Computed values

With HSE06 on r2SCAN geometries, we obtain for an O atom (bonded to 2 In and 1 Zn at 1.96 to 2.12 Å) in amorphous InGaZnO4 of low density (5.53 g/cm³) (defect-free, quenched sample 8) (remark: such values missed their lab check; a learned potential made the glass) a ¹⁷O NMR quadrupolar coupling parameter C_Q of -3.98 MHz.